{"compound": "GaN", "system": "O migration by the interstitial mechanism, wurtzite, charge 0", "method": "HSE", "remark": "this method missed its lab check", "(0 0 1) in-plane migration barrier [eV]": 2.19}
{"compound": "polar orthorhombic hafnium(IV) oxide", "system": "Au diffusing interstitially, +3 charge state", "method": "RPA+ on r2SCAN's orbitals", "remark": "this method missed its lab check", "E_m along [0 0 1] [eV]": 1.92}
{"compound": "α-quartz silicon(IV) oxide", "system": "Cr diffusing interstitially, neutral, unpaired electrons: 4", "method": "HSE", "remark": "r2SCAN's value in the smaller cell, where this and the later corrections are taken, differs from the larger cell's by 0.24 eV; this method missed its lab check", "E_m along [0 0 1] [eV]": 1.00}
{"compound": "β-gallium sesquioxide", "system": "Zn–vacancy pair moving on the Ga sublattice, -4 charge state", "method": "RPA+ on r2SCAN's orbitals", "remark": "The guest and the vacancy have formal charges of one sign, so they may repel, and be kept together only by the definition; this method missed its lab check", "E_m along [0 0 1] [eV]": 2.12}
{"compound": "InP", "space_group": "F-43m", "system": "Mo migration by the interstitial mechanism, zinc-blende, charge +1, unpaired electrons: 5", "method": "r²SCAN", "remark": "The test that the top is a first-order saddle didn't settle", "migration barrier in all three dimensions [eV]": 1.00}
{"compound": "lanthanum calcium borate", "space_group": "No. 5", "system": "Ca diffusing interstitially, ion charge: 2, path: the easiest", "method": "r2SCAN on a learned potential's paths", "migration barrier [eV]": 1.95}
{"compound": "zinc-blende ZnSe", "system": "Cl–vacancy pair moving on the Se sublattice, +1 charge state", "method": "r²SCAN", "migration barrier in all three dimensions [eV]": 2.23}
{"compound": "Ge", "system": "Ta migration by the interstitial mechanism, diamond-cubic, charge +2, unpaired electrons: 3", "method": "RPA+ on HSE06's orbitals", "remark": "The program warned of gap_may_close", "migration energy for three-dimensional diffusion [eV]": 1.43}
{"compound": "ordered crystalline indium gallium zinc oxide", "system": "vanadium diffusing interstitially, +4 charge state, unpaired electrons: 1", "method": "HSE", "remark": "In r2SCAN a form with the displaced host atom further from the guest, or the host further rearranged, lies up to 0.4 eV below the lowest compact form", "E_m along [0 1 0] [eV]": 1.15}
{"compound": "La3YO6", "space_group": "No. 206", "system": "vacancy-mediated La self-diffusion, ion charge: 3, path: the easiest", "method": "HSE06 on a learned potential's paths", "migration barrier [eV]": 1.98}
{"compound": "MgGeP2", "space_group": "I-42d", "system": "Mg migration by the interstitial mechanism, charge: 2, path: the easiest", "method": "HSE06 on a learned potential's paths", "migration barrier [eV]": 0.50}
{"compound": "A-site-ordered BaLaMn2O6", "system": "vacancy-mediated O self-diffusion, path: the easiest", "method": "r2SCAN+U on a learned potential's paths", "migration barrier [eV]": 0.89}